[GGA-PBE] CsCl-type SiCo in Pm-3m: density of states within about 0.2 eV of the Fermi level = 0.824 states/eV per atom, mean Fermi velocity = 2.545 10⁵ m/s, spin polarisation near the Fermi level = -57.49 %, largest spin moment on one atom = 0.620 μB
[GGA-PBE] Suzuki phase Na6CdCl8, V_Na⁰, 30-atom simulation cell (remark: doubtful): net spin moment of the cell = 1 μB